Computed values

At the r²SCAN level, a Sb atom occupying a Ga lattice site in GaP (charge 0, atom: P with 3 Ga at 2.39 Å and 1 Sb at 2.61 Å, 2.6 Å from the defect) shows a P Bader charge q (ground state) of -0.77 e and a P Bader charge variation ΔQ with respect to the perfect lattice of 0.03 e. According to r²SCAN, P in an interstitial position in cubic Ta in Im-3m, No. 229 (most favorable position, P 6-fold coordinated by Ta) has a partial charge on phosphorus from Bader analysis of -1.67 e and a phosphorus atomic volume V from Bader partitioning of 16.5 Å³. According to r2SCAN on r2SCAN+rVV10 geometries, a P atom (in Cl2P; bonded to 2 Cl, and to Si of the surface) of reacted PCl3 (split into Cl2P (on Si) and Cl (on Si)) on Si(100)-(2×1), with one OH and one H on each dimer, and every OH on the same side of the row (coverage 0.85 per nm²) (remark: the surface is metastable, as it has a lower form; other products may be lower; less sure, as electrons probably drifted into a level that the hole pulls down) has a net Bader charge of the core-ionized phosphorus atom, core-hole charge included of 0.26 e and a Bader electrons gained by the adsorbate upon core-hole creation (overestimates the charge transfer) of 0.47. According to r²SCAN, a N atom occupying a P lattice site next to a P-site vacancy in InP (charge -1, atom: P with 4 In at 2.54 to 2.63 Å, 4.1 Å from the defect) has a P Bader charge q (ground state) of -0.84 e and a P Bader charge variation ΔQ with respect to the perfect lattice of -0.02 e. According to r²SCAN, interstitial P in NiSi in Pnma (another low site, P takes a site of Ni and pushes that atom out, P next to 3 Ni and 4 Si, host Ni displaced off the lattice sites, 0.54 Å from the nearest ideal Ni site) has a partial charge on phosphorus from Bader analysis of -1.30 e and a phosphorus atomic volume V from Bader partitioning of 16.7 Å³. According to r²SCAN, P bound to the Si vacancy in cubic Mo3Si in Pm-3n, No. 223 (nearest neighbors of P: 12 Mo) has a partial charge on phosphorus from Bader analysis of -1.11 e and a phosphorus atomic volume V from Bader partitioning of 15.8 Å³. According to r²SCAN, interstitial P in Mo3Al in Pm-3n (most stable site, P next to 3 Mo and 2 Al, host Mo displaced off the lattice sites) has a partial charge on phosphorus from Bader analysis of -1.47 e and a phosphorus atomic volume V from Bader partitioning of 16.0 Å³. According to r²SCAN, P in an interstitial position in hexagonal AlTi2C in P63/mmc, No. 194 (ground-state configuration, P adjacent to 3 Al and 6 Ti) has a partial charge on phosphorus from Bader analysis of -2.49 e and a phosphorus atomic volume V from Bader partitioning of 25.5 Å³. According to r²SCAN, P in an interstitial position in trigonal Al3Ni2 in P-3m1, No. 164 (another low-energy configuration, substitutional P on the Al sublattice with the ejected Al left off-lattice, P with 5 Ni and 4 Al neighbors and 0.19 Å from the closest Al site of the perfect crystal) has a partial charge on phosphorus from Bader analysis of -0.88 e and a phosphorus atomic volume V from Bader partitioning of 17.8 Å³. According to r²SCAN, P migration by the interstitial mechanism in Pt in Fm-3m (at the highest saddle for diffusion in three dimensions, P next to 7 Pt) (remark: run without spin, though r2SCAN would give the crystal moments) has a partial charge on phosphorus from Bader analysis of 1.17 e and a phosphorus atomic volume V from Bader partitioning of 8.4 Å³. According to r2SCAN (VASP), P_Au at the (111) intrinsic stacking fault in cubic Au in Fm-3m, No. 225 has a Bader charge of P at the site nearest the fault plane of 0.1 e, a d_min(P–Au) at the site closest to the fault plane of 2.463 Å, an off-site shift Δr(P) at the site closest to the fault of 0.69 Å, a Q_Bader(P), far from the fault of 0.1 e, a minimum P–Au distance far from the fault plane of 2.519 Å and an off-center displacement of P far from the fault of 0.61 Å. According to r²SCAN, an As atom occupying a Te lattice site next to a P atom occupying a Te lattice site in CdTe (charge +2, atom: P with 1 As at 2.34 Å and 3 Cd at 2.50 to 2.60 Å, part of the defect) has a P Bader charge q (ground state) of -0.58 e.